a Pd<sub>2</sub>ScMg<sub>2</sub>(10-10) slab (P-3m1) (11.7 Å thin film) was studied in r2SCAN meta-GGA, where its mean nearest-neighbour distance equals 2.683 Å, its film thickness (nucleus to nucleus) equals 10.12 Å and its minimum interatomic distance equals 2.611 Å. Within TM, the point defect Mg<sub>Si</sub> (site 1 of 2) in silicon dioxide (C2/m) (on 1 of 12 sublattice sites) (remark: doubtful: it includes the strain energy of another functional's geometry) is found to have a substitutional energy of 6.61 eV.